Computed values

HSE06 gives Ca2NBr (R-3m) a theoretical minimum vertical gap between the valence and conduction bands of 3.52 eV and a theoretical E_g (with SOC) of 3.50 eV.
HSE06 predicts that AlSiCN (Pmc21) has a theoretical minimum vertical gap between the valence and conduction bands of 4.25 eV.
HSE06 predicts that Ba3In2O6 (I4/mmm) has a theoretical minimum vertical gap between the valence and conduction bands of 2.89 eV, a D_calc of 6.44 g/cm^3 and a signed distance to the hull of all other phases (positive above) of -7 meV per atom.
HSE06 gives CdAl4Sb4S (I-4) a theoretical minimum vertical gap between the valence and conduction bands of 1.71 eV.
HSE06 gives Na2Bi4O7 (C2/c) a theoretical minimum vertical gap between the valence and conduction bands of 3.79 eV and a theoretical E_g (with SOC) of 3.79 eV.
HSE06 predicts that LiFeGeO4 (Imma) has a theoretical minimum vertical gap between the valence and conduction bands of 3.50 eV, a D_calc of 4.67 g/cm^3 and a signed distance to the hull of all other phases (positive above) of 23 meV per atom.
HSE06 gives Na2Sn2S3 (C2/m) a theoretical minimum vertical gap between the valence and conduction bands of 1.98 eV and a theoretical E_g (with SOC) of 1.68 eV.
HSE06 predicts that ordered Sc0.25Al0.75N (Amm2) has a theoretical minimum vertical gap between the valence and conduction bands of 4.37 eV.
HSE06+D3 predicts that KC4H4O5N2SF·H2O (P-1) has a theoretical minimum vertical gap between the valence and conduction bands of 5.83 eV, a D_calc of 2.04 g/cm^3 and a signed distance to the hull of all other phases (positive above) of 140 meV per atom.
r²SCAN+U+rVV10 gives TiGeO3 (R-3) a theoretical minimum vertical gap between the valence and conduction bands of 1.66 eV.
HSE06 gives ZnAl2GeN4 (I-42m) a theoretical minimum vertical gap between the valence and conduction bands of 4.20 eV and a theoretical E_g (with SOC) of 4.19 eV.
HSE06 gives ZrSnF6 (P2/c) a theoretical minimum vertical gap between the valence and conduction bands of 5.03 eV.
HSE06 predicts that Na8Al6Si6O25 (P23) has a theoretical minimum vertical gap between the valence and conduction bands of 2.62 eV, a D_calc of 2.14 g/cm^3 and a signed distance to the hull of all other phases (positive above) of 52 meV per atom.
HSE06 gives MgSn2O5 (Cmcm) a theoretical minimum vertical gap between the valence and conduction bands of 3.76 eV.
r²SCAN gives RbInMo2O8 (P-3m1) a theoretical minimum vertical gap between the valence and conduction bands of 4.63 eV.
r²SCANh predicts that PbZrO4 (I41/a) has a theoretical minimum vertical gap between the valence and conduction bands of 2.93 eV, a D_calc of 8.33 g/cm^3 and a signed distance to the hull of all other phases (positive above) of 47 meV per atom.
HSE06 predicts that Cd2SnO4 (Pbam) has a theoretical minimum vertical gap between the valence and conduction bands of 2.09 eV.
r²SCAN+U predicts that ZnMo2O4 (Fd-3m) has a theoretical minimum vertical gap between the valence and conduction bands of 2.59 eV.
HSE06 gives BaSi7P10 (P1) a theoretical minimum vertical gap between the valence and conduction bands of 1.49 eV and a theoretical E_g (with SOC) of 1.38 eV.
HSE06 predicts that Ba8P5H (I-4) has a theoretical minimum vertical gap between the valence and conduction bands of 1.94 eV.
HSE06 gives KGa3 (I-4m2) a theoretical minimum vertical gap between the valence and conduction bands of 0.68 eV and a theoretical E_g (with SOC) of 0.53 eV.
HSE06 predicts that Na3BeAlSi2O8 (P2_12_12) has a theoretical minimum vertical gap between the valence and conduction bands of 6.22 eV.
HSE06 gives InSnF3 (Cm) a theoretical minimum vertical gap between the valence and conduction bands of 3.44 eV.
HSE06 predicts that Zn2As2O7 (C2/m) has a theoretical minimum vertical gap between the valence and conduction bands of 4.64 eV.